[HSE06] CoPdPt2N (P4/mmm), lattice fixed to that of CoPdNi2N: density of states within about 0.2 eV of the Fermi level = 0.370 states/eV per atom, spin polarisation near the Fermi level = -44.37 %, largest spin moment on one atom = 2.255 μB
[rVV10] TlCdFCl2 (P21/m): volume = 24.7 Å³/atom
[r2SCAN] PbSn2Se3 (Immm): lowest optical phonon at the zone centre (negative if imaginary) = -58.72 cm⁻¹
[LDA] MgCdHg2S4 (I-42m): calculated smallest direct gap = 0.548 eV